When Al3PtHf3Ge2 [P-62m, #189] is calculated with r2SCAN meta-GGA, the ħω_p (intraband, unscreened) is 3.14 eV, the unscreened plasma energy (minimum over polarisation directions) is 2.29 eV, the lowest plasmon frequency is 18.29 eV, the solar absorptivity of the opaque material is 46 %, the visible light transmittance of a 10 nm film is 20 % and the bandwidth of hyperbolic dispersion is 0.00 eV.